First-principles data

We ran DFT (r2SCAN) on a Zn atom (bonded to 4 O; 3.79 Å from the defect) at an O vacancy holding one H (charge -1; as H on metal; the missing O was bonded to 1 In, 1 Ga and 2 Zn; nearest metals Zn at 1.9 Å, Ga at 1.9 Å, In at 2.3 Å, Zn at 2.4 Å and Ga at 3.5 Å) in amorphous InGaZnO4 of low density (5.53 g/cm³) (remark: not checked against measurements; a learned potential made the glass; it may ionize in a larger cell; metals trap two of the electrons, and in HSE06 such forms are almost never as stable as charge +1; without the cell's charged background, about 0.2 eV higher per unit of positive charge; with the core hole its sign may differ) and found that its initial-state Zn 1s core-level shift (CLS) from the mean Zn binding energy in the defect-free film is -0.03 eV and its change in the atom's initial-state Zn 1s binding energy on introducing the defect is -0.01 eV.